| Compound | Space group | System | Method | Remark | Computed largest E_g near the Fermi energy [eV] | Computed HOMO-LUMO energy gap ΔE_HL [eV] | Total spin moment m_s of the cell [μB] | Largest local magnetic moment (spin contribution) [μB] |
|---|---|---|---|---|---|---|---|---|
| ordered AlP0.5Sb0.5 | I-42d | Sn_Sb, sublattice concentration 1/16 | DFT-HSE06 | - | 1.059 | 0.387 | 1 | 0.175 |
| GaAl5P4As2 | P3m1 | neutral Ga_P (site 1 of 4), 36-atom host supercell | DFT-HSE06 | doubtful: the moment doesn't fit the electron count, so bands are partly filled on this k-mesh | 0.704 | 0.000 | 1 | 0.167 |